Within PBEsol, Zn2Cd2SeTe3 (space group No. 8) is found to have a calculated band gap of 0.55 eV.
Within B3PW91, stannite CdAg2GeSe4 is found to have a calculated band gap of 1.12 eV.
AlScN2 (space group No. 123) (at a pressure of 1.5 GPa) was studied in SCAN, where its calculated band gap equals 1.11 eV.
Within optB88-vdW, Zn2SSe (space group No. 122) is found to have a calculated band gap of 1.58 eV.
Within HSE06, Ag2LaSi2 (space group P4/mmm) is found to have a calculated band gap of 0.00 eV.
Within HSE12s, LiNaK2SSe (space group No. 25) ((100) plane strained biaxially by +1%, remaining dimensions unchanged) is found to have a calculated band gap of 3.43 eV.
SnTiBa2O6 (space group No. 225) was studied in QSGW, where its calculated band gap equals 5.83 eV.
Ag2SiSe3 (space group No. 44) was studied in HSE12+SOC, where its calculated band gap equals 0.87 eV.
Within HSE06, Zn3CdSeTeS2 (space group No. 25) is found to have a calculated band gap of 1.74 eV.
Within TM, Ac2YTl3Te6 (space group C2/m) (+2% biaxial strain in the (010) plane, other dimensions held) is found to have a calculated band gap of 1.28 eV.
NaAuBaSe2 (space group P2/c) was studied in DSH, where its calculated band gap equals 3.48 eV.
When unstrained Sn (α, Fd-3m) is measured, the band gap is 0.0 eV (300 K). Within HSE06, hexagonal diamond Sn (-1.5% isotropic strain within the (0001) plane) is found to have a calculated band gap of 0.00 eV.